1. VMgO2 [Fd-3m], neutral vacant vanadium site: r2SCAN+U vacancy-induced change in total magnetic moment 1 Bohr magnetons
2. cobalt mononitride (CoN) [F-43m]: r²SCAN average volume per atom 9.6 Å³ per atom
3. Cs2HgBe11NiHf12Te12 [P1]: r2SCAN+rVV10 average surface energy γ_avg of the Wulff particle 0.50 J/m2, surface area fraction of the dominant form on the equilibrium crystal shape 66 %, flatness of the minimum-surface-energy crystal shape 4.35, crystal elongation from the Wulff construction 1.03, Wulff crystal sphericity 0.65, formation energy of a 5 nm nanoparticle -0.542 eV per atom
4. Fe2Zr3Ge2Si(130) surface [Cmcm]: r²SCAN surface energy 1.56 J/m2
5. AlZr2Si2 [P4/mbm]: r²SCAN density 5.13 g cm⁻³, ΔE vs. competing phases 107 meV atom⁻¹, energy of cohesion 5.55 eV per atom, DOS at the Fermi level 0.75 per eV per atom
6. B2AsP [P3m1]: HSE06 calculated direct gap E_g^dir 3.30 eV, calculated SOC-corrected band gap 1.62 eV
7. MgZr7C4Bi2H4 [R-3m]: r²SCAN average volume per atom 15.2 Å³ per atom
8. W2Y3SbO12 [Pc]: DD-r2SCANH with spin-orbit coupling bandgap difference (lowest direct − fundamental, DD-r2SCANH) 0.09 eV
9. SnMgAg2Se4 [I-4]: r2SCAN+rVV10 net magnetization 0.00 Bohr magnetons per atom
10. VPt4 [I4/m]: PBEsol elastic shear modulus 110 GPa, Young's modulus (Y) 293 GPa
11. GaNi3Ge4Si [Imm2]: revTPSS density 7.14 g cm⁻³, DOS at the Fermi level 0.30 per eV per atom
12. Si4O7S2 [C2]: r²SCAN net magnetization 0.00 Bohr magnetons per atom
13. CaNi8Zn4 [I4/mmm], (100) surface: r²SCAN (remark: on the Zn side of (100), next to Ni and Zn) ΔE‡_diss from N2(g) (r²SCAN) 0.85 eV
14. TiIn2O3 [Pnma]: r²SCAN net magnetization 0.00 Bohr magnetons per atom
15. InCdF3 [P4/nmm]: r2SCAN+rVV10 net magnetization 0.00 Bohr magnetons per atom
16. Sr2La4Ni7Ru5 [C2/m]: r²SCAN formation enthalpy -0.11 eV per atom
17. rhombohedral yttrium oxide fluoride, vacant O site: the study of a defect in DD-RSH-CAM (with r2SCAN's lattice and size correction) acceptor charge transition level (CTL) of the defect above E_V in DD-RSH-CAM 7.33 eV, min(E_T − E_V, E_C − E_T) for the deepest defect level in DD-RSH-CAM 2.71 eV, donor ionization energy of the anion vacancy relative to the conduction band edge from DD-RSH-CAM 2.47 eV
18. Nb3Bi2Rb2CsO12 [R-3m]: r²SCAN formation enthalpy -2.28 eV per atom
19. Mg2PbO4 [Imma]: r²SCAN elastic shear modulus 64 GPa, Young's modulus (Y) 164 GPa
20. Lu2RuAl3 [P63/mmc]: r²SCAN formation enthalpy -0.69 eV per atom
21. W3Be2P4N12 [Cmcm]: r2SCAN+rVV10 formation enthalpy -0.88 eV per atom
22. Ba2Sc2SnSb [P4/nmm]: r2SCAN+rVV10 elastic shear modulus 19 GPa, Young's modulus (Y) 49 GPa
23. Zr28Ti8In9Pb4C20Bi7Te(001) surface [Cm], slab: large: BEEF-vdW, on RPBE's structures energy of adsorption E_ad of hydrogen at the BEEF-vdW level 0.01 eV, OH adsorption energy (BEEF-vdW) 0.52 eV, ΔE_H* − ΔE_OH* (BEEF-vdW) -0.51 eV
24. Sr3B2N4(110) surface [Pm-3m]: r²SCAN surface energy 1.05 J/m2